Simulation summary

Fr₂NiH₄ in I4/mmm, at 4.5 GPa; HSE; mean electron effective mass 0.44 m_e
Ti3Ni3PtSb4 in Cm, on the lattice of Ti3Ni3PtBi4; r²SCAN; mean electron effective mass 0.92 m_e
Pb₆SiS₈ in F4̄3m; HSE; mean electron effective mass 0.46 m_e
InAl4PAs4 in R3m; HLE17; mean electron effective mass 0.12 m_e